Simulation summary

Fe2 Ir1 Ni1 Pt1 in R3m, no. 160 by r²SCAN → density 14.12 g/cm³, cohesion energy 5.48 eV atom⁻¹, DOS at the Fermi level 0.597 per eV per atom
Ti5Rh6Sn6 in R-3m by r²SCAN → density 8.09 g/cm³, cohesion energy 5.12 eV atom⁻¹, DOS at the Fermi level 0.66 per eV per atom
As2 Fe1 K1 Ni1 in Pmma, no. 51 by r²SCAN → V/N 20.9 Å³ per atom
ReFeP in P-62m by r²SCAN → heat of formation -0.26 eV atom⁻¹